Computed values

crystal  system  functional  remark  excess energy per surface area (mean of both faces, relative to the crystal and free HF at 0 K) [J/m²]  energy relative to the bulk monoclinic (P21/c) phase and free HF at 0 K [meV per cation]
substrate-free HfO2 film with a thickness of 8 cation layers, cut parallel to the (101) plane of the polar Pca21 crystal  polar axis along c, 3 HF adsorbed on each surface per 36 Å² cell  PBEsol on r2SCAN+rVV10 geometries  not checked against measurements; includes the effect of the field from its faces' net charge; it may have no barrier to the lower form; only metastable  -0.580  -104.7